Computed values

According to the study of a defect (r²SCAN, against HSE06's band edges), Ni on Cu's site in kesterite Cu2ZnSiS4 (I-4) has a mid-gap defect formation energy in the most favourable chemical-potential limit of 0.44 eV.
According to the study of a defect (r²SCAN+rVV10, against HSE06's band edges, with one trapped carrier's self-interaction removed), a P dopant on a S site (P_S) in Li2Mg2Hg3Al2S9 (#1) has a mid-gap defect formation energy in the most favourable chemical-potential limit of 1.26 eV.
At the the study of a defect (r²SCAN, against HSE06's band edges) level, a H interstitial (H_i) in ZnBe3Te4 (#121) shows a mid-gap defect formation energy in the most favourable chemical-potential limit of 1.67 eV.
At the the study of a defect (r²SCAN, against HSE06's band edges) level, interstitial Cu in Ba2In2O5 (Ima2) shows a mid-gap defect formation energy in the most favourable chemical-potential limit of 1.48 eV and a formation energy of interstitial Cu at mid-gap, referenced to elemental Cu of 1.48 eV.
According to the study of a defect (r²SCAN, against HSE06's band edges, with one trapped carrier's self-interaction removed), an Ag interstitial (Ag_i) in rocksalt CaO (#225) has a mid-gap defect formation energy in the most favourable chemical-potential limit of 6.48 eV and a formation energy of interstitial Ag at mid-gap, referenced to elemental Ag of 6.48 eV.
At the the study of a defect (r²SCAN, against HSE06's band edges) level, a Ge dopant on an As site (Ge_As) in MgAlAsTe (#29) shows a mid-gap defect formation energy in the most favourable chemical-potential limit of 0.57 eV.
According to the study of a defect (r²SCAN, against HSE06's band edges), a H interstitial (H_i) in BaCuZnPTe (#62) has a mid-gap defect formation energy in the most favourable chemical-potential limit of 1.33 eV.
At the the study of a defect (r²SCAN, against HSE06's band edges) level, interstitial H in Ag3TaTe4 (P-43m) shows a mid-gap defect formation energy in the most favourable chemical-potential limit of 1.82 eV.
According to the study of a defect (r²SCAN+rVV10, against HSE06's band edges), a H interstitial (H_i) in orthorhombic antiperovskite Ba3GeO has a mid-gap defect formation energy in the most favourable chemical-potential limit of 0.62 eV.
According to the study of a defect (r²SCAN, against HSE06's band edges, with one trapped carrier's self-interaction removed), a Li dopant on a Mg site (Li_Mg) in ordered Mg0.75Cd0.25S (#31) has a mid-gap defect formation energy in the most favourable chemical-potential limit of 0.30 eV.
According to the study of a defect (r²SCAN, against HSE06's band edges), interstitial H in Tl8Ge5O14 (R-3c) has a mid-gap defect formation energy in the most favourable chemical-potential limit of 0.80 eV.
At the the study of a defect (r²SCAN+rVV10, against HSE06's band edges, with one trapped carrier's self-interaction removed) level, Al on Sn's site in MgSnN2 (Pna21) shows a mid-gap defect formation energy in the most favourable chemical-potential limit of 1.42 eV.
According to the study of a defect (r²SCAN, against HSE06's band edges), a H interstitial (H_i) in LiZnAlAs2 (#115) has a mid-gap defect formation energy in the most favourable chemical-potential limit of 1.80 eV.
At the the study of a defect (r²SCAN, against HSE06's band edges) level, a N dopant on an O site (N_O) in MgAl2O4 (#160) shows a mid-gap defect formation energy in the most favourable chemical-potential limit of 1.12 eV.
At the the study of a defect (r²SCAN, against HSE06's band edges) level, a Cu interstitial (Cu_i) in PtGe2O6 (#14) shows a mid-gap defect formation energy in the most favourable chemical-potential limit of 4.47 eV and a formation energy of interstitial Cu at mid-gap, referenced to elemental Cu of 3.61 eV.
According to the study of a defect (r²SCAN+rVV10, against HSE06's band edges), interstitial H in WTeSe (Pnma) has a mid-gap defect formation energy in the most favourable chemical-potential limit of 1.30 eV.
According to the study of a defect (r²SCAN, against HSE06's band edges), a H interstitial (H_i) in ordered Hg0.25Zn0.75O (#31) has a mid-gap defect formation energy in the most favourable chemical-potential limit of -0.04 eV.
At the the study of a defect (r²SCAN+rVV10, against HSE06's band edges, with one trapped carrier's self-interaction removed) level, Li on Be's site in ZnBe4Se5 (P21) shows a mid-gap defect formation energy in the most favourable chemical-potential limit of -0.45 eV.
According to the study of a defect (r²SCAN, against HSE06's band edges, with one trapped carrier's self-interaction removed), Sn on Sb's site in MgSb2O4 (P42/mbc) has a mid-gap defect formation energy in the most favourable chemical-potential limit of 1.28 eV and an E_peak of the acceptor emission of 1.15 eV.
According to the study of a defect (r²SCAN, against HSE06's band edges), a N dopant on an O site (N_O) in MgAu2HfO4 (#13) has a mid-gap defect formation energy in the most favourable chemical-potential limit of 3.81 eV.
According to the study of a defect (r²SCAN, against HSE06's band edges), interstitial H in Cu2ZnSiTe4 (Pmn21) has a mid-gap defect formation energy in the most favourable chemical-potential limit of 1.42 eV.
At the the study of a defect (r²SCAN+rVV10, against HSE06's band edges) level, a P dopant on a S site (P_S) in LiZn3InS5 (#5) shows a mid-gap defect formation energy in the most favourable chemical-potential limit of 1.36 eV.
According to the study of a defect (r²SCAN+rVV10, against HSE06's band edges), a Si dopant on a P site (Si_P) in LiAg2P3S9 (#12) has a mid-gap defect formation energy in the most favourable chemical-potential limit of 0.29 eV.
According to the study of a defect (r²SCAN+rVV10, against HSE06's band edges), a H interstitial (H_i) in Na2CuSb (#63) has a mid-gap defect formation energy in the most favourable chemical-potential limit of 1.20 eV.